Computed values

Task: estimate the r²SCAN result for CsEuF₃ [Pm-3m, cubic].
Answer: bare plasma frequency ωpl 0.54 eV, root mean square (RMS) electron velocity on the Fermi surface 1.52 ×10⁵ m/s, product of electrical resistivity ρ and carrier mean free path λ 487 ×10⁻¹⁶ Ω m² and transport spin polarisation 86 %